Simulation summary

corundum (Al2O3), complex of zinc replacing aluminum and magnesium replacing aluminum (Zn_{Al}–Mg_{Al}), charge +1, spin 3/2, about C1 symmetry, nucleus: Zn with 5 O at 1.90 to 2.07 Å, part of the defect, 5.62 Å from the atom with the most spin by PBEsol on HSE06 geometries => quadrupole coupling eQVzz/h of ⁶⁷Zn -9.38 MHz, net spin on the atom (in its Voronoi cell) 0.184 electrons